We ran hybrid DFT (HSE06) on Y₂CuGa (space group Fm3̄m) and found that its density of electronic states g(E) within roughly 0.2 eV on either side of the Fermi level is 0.512 states/eV per atom and its average vF is 3.656 10⁵ m/s.
When a (100)-oriented surface of Ti₄Al (space group Imma) (4.4 Å thin film) is calculated with hybrid DFT (HSE06) (remark: doubtful: it includes the strain energy of another functional's geometry), the specific surface energy is 2.05 J m⁻².
When a (110)-oriented surface of InSnBi (space group F4̄3m) (12.9 Å thin film) is calculated with hybrid DFT (HSE06), the density of electronic states g(E) within roughly 0.2 eV on either side of the Fermi level is 0.307 states/eV per atom.
When a (100)-oriented surface of hafnium monosulfide (HfS) (space group I4₁md) (11.8 Å thin film) is calculated with HSEsol, the valence band maximum below the vacuum level is 4.32 eV.
When neutral nickel on the copper site (site 2 of 2) in Ti₂IrNiCu₂Al₂ (space group P4̄m2) (32-atom simulation cell) is calculated with DFT (PBEsol), the density of electronic states g(E) within roughly 0.4 eV on either side of the Fermi level is 0.591 states/eV per atom.
We ran DFT (r2SCAN) on the (100) surface of RhPt5 (space group Cmmm) (3.9 Å film) (remark: doubtful) and found that its density of electronic states g(E) within roughly 0.2 eV on either side of the Fermi level is 1.517 states/eV per atom.
When Sb substituting for Te (site 3 of 4) in CdHg2Te3 (space group Pmm2) (16.7% Sb) is calculated with DFT (r2SCAN), the unit-cell parameter a is 4.563 Å, the b is 13.98 Å, the c is 6.605 Å, the average of the 4 shortest interatomic distances from the doping site is 2.773 Å and the relative change in volume per atom is -0.926 %.
We ran DFT (LDA) on a (110)-oriented surface of ScZrRuIn (space group P4mm) (6.8 Å thin film) (remark: doubtful: it includes the strain energy of another functional's geometry) and found that its specific surface energy is 1.77 J m⁻².